* freestanding (001) film of orthorhombic TiO2 (brookite, space group Pbca) with a thickness of 6 cation layers, top and bottom surfaces each with 1 NH3 added per 50 Å², Miller indices of the 9.2 × 5.4 × 5.1 Å cell: one-shot HSE06 on r2SCAN+rVV10 orbitals and geometries (remark: not checked against measurements; these methods wrongly put other TiO2 phases below rutile) energy relative to bulk rutile (P42/mnm) and isolated NH3 at 0 K 150.4 meV per cation, excess energy of the underlying bulk polymorph over bulk rutile (P42/mnm) -42.7 meV per cation